Simulation summary

formula  system  theory  remark  result
reaction Ti(N(CH3)2)3(Cp)* → Ti(CH3NCH2)(N(CH3)2)2(Cp)* + H* on N/Ti-terminated TiN(100)  -  optB88-vdW//rev-vdW-DF2  the same calculation in rev-vdW-DF2 missed its lab check; the barrier may be too low, as DFT didn't follow the whole path  ETS − EIS, with the adsorbed reactant as initial state 0.93 eV; apparent activation energy relative to the gas-phase reactant -0.45 eV
reaction H2* → 2 H* on Co/Si-terminated CoSi(100) precovered with 13.7 Si per nm²  1.17 nm² cell  rev-vdW-DF2  this method missed its lab check on clean surfaces' barriers  ETS − EIS, with the adsorbed reactant as initial state 0.63 eV; reverse activation energy relative to the separately adsorbed products 1.55 eV; apparent activation energy relative to the gas-phase reactant 0.57 eV
dissociation of adsorbed HI into adsorbed H and I on Rh(111) with 3.0 preadsorbed CH₂CHCH₂ per nm²  1.01 nm² cell  rev-vdW-DF2  this method missed its lab check on clean surfaces' barriers; an adsorbed state may be short-lived; the saddle is mainly another motion than the bond's breaking  ETS − EIS, with the adsorbed reactant as initial state 0.12 eV
reaction SiH₃Cl* → SiH₃* + Cl* on Si-terminated CoSi₂(111) precovered with 9.9 Cl per nm²  1.12 nm² cell  rev-vdW-DF2  this method missed its lab check on clean surfaces' barriers; the surface itself rearranges; the layer has a lower arrangement that the search missed; the saddle has no imaginary mode on a rigid slab; the layer rearranges into a higher form than its reference, and a lower one may exist; may include a further rebuilding of the surface; DFT didn't follow the whole path  ETS − EIS, with the adsorbed reactant as initial state 3.56 eV
bond scission of adsorbed PH₃ that gives PH₂* and H* on copper (111)  -  r2SCAN+rVV10//rev-vdW-DF2  the same calculation in rev-vdW-DF2 missed its lab check  ETS − EIS, with the adsorbed reactant as initial state 0.50 eV; apparent activation energy relative to the gas-phase reactant -0.50 eV
the reaction Ru(C2H5)Cp(CO)2* → Ru(C2H4)Cp(CO)2* + H* on Ru(10-15) precovered with 8.9 CO per nm²  1.69 nm² cell  r2SCAN+rVV10//rev-vdW-DF2  the same calculation in rev-vdW-DF2 missed its lab check on clean surfaces' barriers  ETS − EIS, with the adsorbed reactant as initial state 1.02 eV
CH₃CHCH₂* → CH₃CHCH* + H* on Al/Ru-terminated RuAl(110)  -  optB88-vdW//rev-vdW-DF2  the same calculation in rev-vdW-DF2 missed its lab check  ETS − EIS, with the adsorbed reactant as initial state 0.29 eV; apparent activation energy relative to the gas-phase reactant -0.98 eV
the reaction CC(O)CHC(C)O* → CCCHC(C)O* + O* on Al/Cu-terminated η2-CuAl(001) (axes b < c < a)  -  r2SCAN+rVV10//rev-vdW-DF2  the same calculation in rev-vdW-DF2 missed its lab check; the surface itself rearranges  ETS − EIS, with the adsorbed reactant as initial state 1.09 eV